Computed values

We ran DFT (PBEsol) on YScSi2O7 (C2/c, monoclinic) (C2 configuration, 33% heteroatomic pairs) (remark: doubtful) and found that its hole effective mass (harmonic mean over directions) is 2.857 m0.